Calculated properties

Calculations on FeSrOSe (P63mc, #186) with r2SCAN+rVV10 yield an atomic volume of 20.2 Å3/atom.
Calculations on AgRbSe (P4/nmm, #129) with hybrid DFT (HSE06) yield a calculated smallest direct band-gap energy Eg,dir of 1.41 eV.
With DFT (r2SCAN), we obtain for W4TiC5 (R-3m, #166) (no spin) a crystal density of 13.68 g cm⁻³, an E_coh of 7.78 eV atom⁻¹ and an electronic density of states at the Fermi level N(EF) of 0.19 per eV per atom.
With r2SCAN+U, we obtain for NiMgF5 (P-1, #2) a net magnetization of 0.14 Bohr magnetons per atom.
With DFT (r2SCAN), we obtain for WTiN2 (P63/mmc, #194) an atomic volume of 9.8 Å3/atom.
Calculations on AlLuCaO4 (I4mm, #107) with DFT (r2SCAN) yield a ΔHf of -3.46 eV atom⁻¹.
Calculations on ordered Sn0.5Ge0.5S (P63mc, #186) with hybrid DFT (HSE06) yield a calculated E_gap of 0.78 eV.
With DFT (r2SCAN), we obtain for Fe2UO6 (P21) an atomic volume of 11.8 Å3/atom.
With PBEsol, quasi-harmonic to first order, we obtain for Ta2CAs (P63/mmc, #194) an average linear thermal expansion coefficient at 300 K (PBEsol) of 5.8 ppm/K, a PBEsol mean coefficient of linear thermal expansion (CLTE) between 300 and 1000 K of 6.5 ppm/K, a GGA-PBEsol mean Grüneisen coefficient at 300 K of 1.60, an a-axis thermal expansion coefficient at 300 K (PBEsol) of 3.8 ppm/K, an αb (300 K, PBEsol) of 3.8 ppm/K and a c-axis coefficient of thermal expansion αc at 300 K calculated with PBEsol of 9.7 ppm/K.
With r2SCAN+U, we obtain for MnCsO2 (I-4, #82) a net magnetization of 1.00 Bohr magnetons per atom.
With r2SCANh, we obtain for NbFe9O16 (P3m1, #156) an atomic volume of 10.8 Å3/atom.
With DFT (r2SCAN), we obtain for KBPO4F (Cc, #9) an atomic volume of 13.2 Å3/atom.
Calculations on AcCl2F (P63/mmc, #194) with hybrid DFT (HSE06) yield a calculated E_gap of 6.05 eV.
Calculations on CrAlF6 (Imma, #74) with DFT (r2SCAN) yield a maximum atomic magnetic moment μ_max of 2.39 μ_B, a μ_0M_s of 0.00 T and an energy of the lowest non-ferromagnetic order relative to the ferromagnetic state of -1 meV per magnetic atom.
Calculations on WIBr2 (Cmcm, #63) with r2SCAN+U+rVV10 yield an atomic volume of 32.5 Å3/atom.
With hybrid DFT (HSE06), we obtain for BiCaBr2 (P-3m1, #164) a calculated smallest direct band-gap energy Eg,dir of 1.10 eV.
With DFT (r2SCAN), we obtain for B3PO3 (Amm2, #38) a ΔHf of -1.72 eV atom⁻¹.
Calculations on CdEuLiGe (F-43m, #216) with DFT (r2SCAN) yield a compression modulus of 39 GPa.
With DFT (r2SCAN), we obtain for RhRaO3 (P63/mmc, #194) an atomic volume of 15.1 Å3/atom.
With r2SCAN+U, we obtain for Li2Ag3Ni2F10 (I4/mmm) a calculated E_gap of 0.47 eV.
Calculations on Mo4Al17S32 (Cmm2, #35) with DFT (r2SCAN) (remark: the magnetic order is undecided) yield a net magnetization of 0.02 Bohr magnetons per atom.
Calculations on Tc2LaC2 (I4/mmm, #139) (no spin) with DFT (r2SCAN) yield a ΔHf of -0.02 eV atom⁻¹.
With DFT (r2SCAN), we obtain for Rh2Ta (Pnma, #62) a net magnetization of 0.00 Bohr magnetons per atom.
Calculations on CuKTe (P63/mmc, #194) with HSE06 under pressure (with r2SCAN+rVV10's cells and pressures) yield a HSE06 bandgap deformation potential dE_g/dlnV of -3.63 eV and a HSE06 minimum direct gap deformation potential dE_g^dir/d ln V of -3.63 eV.
Calculations on CuMnNdGe2 (P42/mmc, #131) with DFT (r2SCAN) yield a crystal density of 7.42 g cm⁻³ and an electronic density of states at the Fermi level N(EF) of 0.405 per eV per atom.
With DFT (PBE), we obtain for CuLaO (I4/mmm, #139) an atomic volume of 21.3 Å3/atom.
Calculations on NiCrSbO6 (C2/m) with DFT (r2SCAN) yield an atomic volume of 10.2 Å3/atom.
With r2SCAN+U, we obtain for Co2BeLi2F8 (I212121, #24) a crystal density of 3.29 g cm⁻³ and a formation energy ΔEcp relative to the most competing phases of 56 meV per atom.
With r2SCAN+U, we obtain for CrNiF6 (R-3, #148) a calculated smallest direct band-gap energy Eg,dir of 1.12 eV.
With r2SCAN+U, we obtain for LiMnMo2O8 (P1) a net magnetization of 0.00 Bohr magnetons per atom.
With DFT (PBE), we obtain for magnesium chromate (P3121, #152) a net magnetization of 0.00 Bohr magnetons per atom.
With DFT (r2SCAN), we obtain for Sn3Cu10Pd5 (P4mm, #99) a net magnetization of 0.00 Bohr magnetons per atom.